Calculated properties

r2SCAN meta-GGA run on GaLa2P3Pd4 (P-4m2) finished: unscreened Drude plasma frequency ħω_p = 4.00 eV, smallest principal Drude plasma energy ħω_p = 3.24 eV, lowest plasmon excitation energy = 13.97 eV, plasmonic quality factor −ε1/ε2 at 633 nm = 0.10, solar absorptivity of the opaque material = 48 %, luminous transmittance of a 10 nm thick film = 38 %
r2SCAN meta-GGA run on Ba2CuPt4Sb3 (P-4m2) finished: unscreened Drude plasma frequency ħω_p = 4.00 eV, smallest principal Drude plasma energy ħω_p = 2.98 eV, lowest plasmon excitation energy = 12.23 eV, solar absorptivity of the opaque material = 48 %, luminous transmittance of a 10 nm thick film = 31 %, bandwidth of hyperbolic dispersion = 0.00 eV
r2SCAN meta-GGA run on InSc4 (I4/mmm) finished: unscreened Drude plasma frequency ħω_p = 2.52 eV, smallest principal Drude plasma energy ħω_p = 1.05 eV, lowest plasmon excitation energy = 12.85 eV, solar absorptivity of the opaque material = 47 %, luminous transmittance of a 10 nm thick film = 32 %, bandwidth of hyperbolic dispersion = 0.00 eV
r2SCAN meta-GGA run on AgRh2Sn (Fm-3m) finished: unscreened Drude plasma frequency ħω_p = 5.07 eV, lowest plasmon excitation energy = 15.91 eV, plasmonic quality factor −ε1/ε2 at 633 nm = 0.30, solar absorptivity of the opaque material = 43 %, luminous transmittance of a 10 nm thick film = 30 %, ⟨ε2^inter⟩ (800–2500 nm) = 25
r2SCAN meta-GGA run on GaIn2Sr (P4/nmm) finished: unscreened Drude plasma frequency ħω_p = 4.48 eV, smallest principal Drude plasma energy ħω_p = 2.66 eV, lowest plasmon excitation energy = 11.35 eV, plasmonic quality factor −ε1/ε2 at 633 nm = 0.15, solar absorptivity of the opaque material = 38 %, luminous transmittance of a 10 nm thick film = 15 %
r2SCAN meta-GGA run on B4LaTa (P6/mmm) finished: unscreened Drude plasma frequency ħω_p = 4.41 eV, smallest principal Drude plasma energy ħω_p = 3.38 eV, lowest plasmon excitation energy = 22.61 eV, solar absorptivity of the opaque material = 44 %, luminous transmittance of a 10 nm thick film = 21 %, bandwidth of hyperbolic dispersion = 0.00 eV
r2SCAN meta-GGA run on BaMg3Sn2 (C2/m) finished: unscreened Drude plasma frequency ħω_p = 1.97 eV, smallest principal Drude plasma energy ħω_p = 1.61 eV, lowest plasmon excitation energy = 10.99 eV, solar absorptivity of the opaque material = 48 %, luminous transmittance of a 10 nm thick film = 19 %, bandwidth of hyperbolic dispersion = 0.00 eV
r2SCAN meta-GGA run on YNi2Al2 (P4/nmm) finished: unscreened Drude plasma frequency ħω_p = 4.84 eV, smallest principal Drude plasma energy ħω_p = 3.56 eV, lowest plasmon excitation energy = 15.25 eV, plasmonic quality factor −ε1/ε2 at 633 nm = 0.51, solar absorptivity of the opaque material = 35 %, luminous transmittance of a 10 nm thick film = 34 %